crystal & system & method & remark & thermodynamically stable charge state for EF at the Si0.75Ge0.25 valence band maximum [e] & stable charge state for the Fermi level at the Si0.75Ge0.25 conduction band minimum [e] \\
\hline
Pt at the Si site near the interface of HfO2/SiO2 on Si0.75Ge0.25(001) pseudomorphic to Si & 3.1 Å deep in Si0.75Ge0.25, from interface 1 at its top (001) face bordering SiO2 & r2SCAN meta-GGA & one site in one model; shallow levels aren't counted & 0.00 & -1 \\